Simulation summary

We ran r2SCAN+rVV10 on NaTlAc$_{2}$Te$_{4}$ (P2/m) (at 300 K) and found that its median free path ℓ of the phonons that carry heat is 15 nm, its median v$_{g}$ (heat carriers) is 1.2 km s⁻¹ and its thermal-conductivity-weighted median phonon lifetime is 12 ps. When MgCdTe2 (Pm) is calculated with r2SCAN+rVV10 and r2SCAN, the stiffness matrix element C$_{11}$ is 34.0 GPa, the stiffness matrix element C$_{12}$ is 19.5 GPa, the stiffness matrix element C$_{13}$ is 12.1 GPa, the stiffness matrix element C$_{22}$ is 53.7 GPa, the stiffness matrix element C$_{23}$ is 16.4 GPa and the stiffness matrix element C$_{33}$ is 36.1 GPa. We ran r2SCAN on FePt$_{3}$O$_{8}$ (P6$_{3}$mc) (remark: may be too low, without LO-TO splitting) and found that its highest phonon frequency ω$_{max}$ is 633 cm-1. When holes in chalcopyrite MgSnAs2 (I-42d) is calculated with r2SCAN with spin–orbit coupling (remark: The undoped crystal's own electrons and holes change the coefficient by 10 μV/K or more up to 10¹⁸ per cm³ at 900 K, and the second set's often at heavier doping and lower temperature too. Those values hang on the gap, and on giving electrons and holes the same relaxation time. r2SCAN usually makes a gap too narrow. HSE06 gives these bands a gap of 1.25 eV), the Seebeck coefficient (1e+18 cm⁻³ doping, 600 K) is 595 uV/K, the Seebeck coefficient (1e+19 cm⁻³ doping, 600 K) is 400 uV/K, the Seebeck coefficient (1e+20 cm⁻³ doping, 600 K) is 222 uV/K and the Seebeck coefficient (1e+21 cm⁻³ doping, 600 K) is 94 uV/K.